r²SCAN+rVV10//rev-vdW-DF2 predicts that the overall reaction Mo(PF₃)₆(g) + 2 SiH₃CH₃(g) = MoSi₂(s) + 6 PF₃(g) + 2 H₂(g) + 2 CH₄(g) (remark: this method missed its lab check, putting depositions too far uphill) has a free energy of reaction, ΔGr, at 200 °C and a partial pressure of 1 bar for each gas of -3.24 eV, a free energy of reaction, ΔGr, at 300 °C and a partial pressure of 1 bar for each gas of -4.25 eV and a free energy of reaction, ΔGr, at 400 °C and a partial pressure of 1 bar for each gas of -5.24 eV.
RPBE//rev-vdW-DF2 predicts that the reaction 9/4 MoSi2(s) + Mo(PF3)6(g) → 11/4 MoP2(s) + 1/2 MoP(s) + 9/2 SiF4(g) (remark: this method missed its lab check, putting depositions too far uphill) has a free energy of reaction, ΔGr, at 200 °C and a partial pressure of 1 bar for each gas of -16.05 eV, a free energy of reaction, ΔGr, at 300 °C and a partial pressure of 1 bar for each gas of -16.52 eV and a free energy of reaction, ΔGr, at 400 °C and a partial pressure of 1 bar for each gas of -16.99 eV.